Calculated properties

In experiments on SnS2 (P-3m1), the cohesive energy is 3.49 eV per atom (heats of formation). Within the RPA on formation and cohesion (on PBEsol's orbitals), 2H-tin disulfide (P-3m1) is found to have a RPA atomization energy per atom of 3.33 eV per atom. Mn3N5PV (P21) was studied in DFT-r2SCAN, where its calculated direct band gap equals 0.70 eV. Within DFT-PBE, CsCr5Te4S4 (C2/m) is found to have a net magnetic moment μ of 0.2 μB per atom. MnNbWO6 (P42nm) was studied in r2SCAN+U, where its average volume per atom equals 12 Å3/atom. FeAl2I8 (C2/m) was studied in r2SCAN+U+rVV10, where its average volume per atom equals 39 Å3/atom. Within rev-vdW-DF2, vacancy-ordered double perovskite rubidium hexaiodoplatinate is found to have a net magnetic moment μ of 0.0 μB per atom. CdCl5Cs2K (Pmm2) was studied in r2SCAN+rVV10, where its ρ equals 3.22 g cm⁻³, its energy relative to the most stable decomposition products equals 42 meV per atom and its cohesive energy per atom equals 3.18 eV per atom. Os2Th (P63/mmc) (no spin) was studied in DFT-PBE, where its ΔH_f equals -0.2 eV per atom. AsKTc (P4/nmm) was studied in r2SCAN+rVV10 (remark: the magnetic order is undecided), where its net magnetic moment μ equals 0.0 μB per atom. Co6Fe3Pr2Si9 (I4/mmm) was studied in DFT-PBEsol (remark: 4f moments left out; the magnetic order is undecided), where its net magnetic moment μ equals 0.1 μB per atom. FeGe2O6Sr (C2/c) was studied in r2SCAN+U, where its ρ equals 4.98 g cm⁻³ and its energy relative to the most stable decomposition products equals -6 meV per atom. CFLaN2 (Cmcm) was studied in DFT-r2SCAN, where its ρ equals 4.95 g cm⁻³, its energy relative to the most stable decomposition products equals -18 meV per atom and its cohesive energy per atom equals 6.30 eV per atom. BCO6V2 (R32) was studied in DFT-r2SCAN, where its average volume per atom equals 9 Å3/atom. Within DFT-r2SCAN, Se2VZr (P21/m) is found to have a ρ of 6.42 g cm⁻³, an energy relative to the most stable decomposition products of 84 meV per atom, a cohesive energy per atom of 5.08 eV per atom and a DOS at E_F of 0.19 per eV per atom. Within r2SCAN+U, Mn2O6RuTi (P1) is found to have an average volume per atom of 11 Å3/atom. CsFeGe2O6 (P1) was studied in r2SCAN+U, where its net magnetic moment μ equals 0.0 μB per atom. CdNi4P3 (Imm2) was studied in DFT-r2SCAN, where its ρ equals 7.08 g cm⁻³, its energy relative to the most stable decomposition products equals -1 meV per atom, its cohesive energy per atom equals 4.17 eV per atom and its DOS at E_F equals 0.41 per eV per atom. Within DFT-r2SCAN, BeGeN2 (Pna21) is found to have a highest longitudinal piezoelectric stress constant of 0.28 C/m², a maximum longitudinal piezoelectric strain coefficient of 0.7 pC/N, a maximum longitudinal piezoelectric voltage coefficient of 8.1 mV m/N, a maximum shear piezoelectric coefficient of 1.0 pC/N, a piezoelectric d coefficient for hydrostatic loading of 0.1 pC/N and a maximum electromechanical coupling coefficient k_t² of 0.2 %. Measurements on RbI (Fm-3m) find a density of 3.55 g/cm³ (NaCl type) and a cohesive energy of 515 kJ/mol (heats of formation). rock-salt RbI (Fm-3m) was studied in DFT-PBE, where its ρ equals 3.36 g cm⁻³, its energy relative to the most stable decomposition products equals -988 meV per atom and its cohesive energy per atom equals 2.56 eV per atom. MnSSb (P21/c) was studied in DFT-PBE, where its net magnetic moment μ equals 0.0 μB per atom. Within DFT-PBE, KNpO2(PO4) (P4/nmm) is found to have a net magnetic moment μ of 0.0 μB per atom. Li2O7Ru2Sr (I4/mmm) was studied in DFT-r2SCAN, where its largest site-resolved magnetic moment equals 1.28 μB, its magnetization equals 0.00 T and its energetic preference for ferromagnetism over the lowest-lying alternative ordering equals -190 meV per magnetic atom. Within DFT-PBE, MgNb2B5 (Cmcm) is found to have a ρ of 5.57 g cm⁻³, an energy relative to the most stable decomposition products of 39 meV per atom, a cohesive energy per atom of 6.38 eV per atom and a DOS at E_F of 0.16 per eV per atom. lithium oxalate (Li2C2O4) (P21/c) was studied in DFT-HSE06, where its calculated direct band gap equals 5.33 eV.